[LAK] PdPtSi4 (Fdd2) (remark: doubtful: it includes the strain energy of another functional's geometry): alloy formation enthalpy from the Pnnm parent compounds PtSi2 and PdSi2 = -1.188 meV atom⁻¹
[AM05] palladium platinum silicide PdPt3Si8 (C2/m, no. 12) (remark: doubtful: it includes the strain energy of another functional's geometry): alloy formation enthalpy from the Pnnm parent compounds PtSi2 and PdSi2 = -0.214 meV atom⁻¹